Simulation summary

Compound  Symmetry  Case  Theory  Remark  E_bind for Fermi level at the conduction band minimum (energy released on pairing) [eV]
monoclinic HfO2  P2_1/c, No. 14  Li–Lu complex (Li_i–Lu_Hf)  HSE06  some electrons of Lu_Hf–Li_i(-2) may be the host's own; some electrons of Li_i(-1) may be the host's own  -0.03